First-principles data

monoclinic LiRuSe₂ (lithium ruthenium selenide) (Cm, monoclinic)
functional: r²SCAN
largest atomic moment: 0.68 μB
magnetisation: 0.00 T
size of the spin polarisation at Fermi level: 0.0 %

rhombohedral NaF (sodium fluoride) (R3m, rhombohedral)
functional: HSE06
energy of formation: -2.77 eV/atom
measured: NaF (Fm-3m): formation enthalpy = -574 kJ/mol (298 K)

tetragonal MnUOTe (P4/nmm, tetragonal)
functional: r2SCAN+rVV10
volume: 18.8 Å³/atom

monoclinic CrP₂O₆ (C2/c, monoclinic)
functional: r2SCAN+U
net moment: 0.00 μB/atom